Calculated properties

Formula; Space group; Functional; Total magnetic moment per atom [μB/atom]
SrH2Cl4; Fddd, no. 70; r2SCAN+rVV10; 0.00